* CaAgI2Br (C2, no. 5): DFT (r2SCAN) (remark: without LO-TO splitting) highest Γ-point phonon frequency 184 cm^-1